First-principles data

| compound | symmetry | case | functional | surface energy [J/m2] |
|---|---|---|---|---|
| CdZn3O4 | I-42m | (100) surface, 7.0 Å film | HSE06 hybrid DFT | 1.98 |
| tetragonal Mg2Sc2Co(001) slab | I4/mmm, tetragonal | t_film = 10.0 Å | DFT (PBEsol) | 0.81 |
| tetragonal ZrPd5Ag2(100) slab | I4/mmm, tetragonal | t_film = 4.0 Å | DFT (PBEsol) | 1.75 |
| trigonal Ga4NP3(11-20) slab | P3m1, trigonal | t_film = 7.4 Å | r2SCAN meta-GGA | 0.52 |